1. Ir/Fe(100) (single adatom): RPBE shortest interatomic distance to Fe at the equilibrium adsorption site (lowest in energy) 2.46 Å, vertical distance above the outermost atom of the clean surface, at the minimum-energy site 1.46 Å, q_Bader at the most stable adsorption site -0.84 e, magnitude of the adatom's Hirshfeld magnetic moment (spin only) at the lowest-energy site 1.32 μ_B